{"compound": "gas-phase dissociation InMe(OSiMe3) → In(OSiMe3) + CH3", "method": "CCSD(T)//ωB97X-D3(BJ)", "remark": "not checked against measurements", "bond dissociation energy at 0 K [eV]": 0.50}
{"compound": "gas-phase dissociation FeCpMe(CO)2 → FeCp(CO)2 + CH3", "method": "ωB97M-V//ωB97X-D3(BJ)", "remark": "not checked against measurements", "bond dissociation energy at 0 K [eV]": 1.82}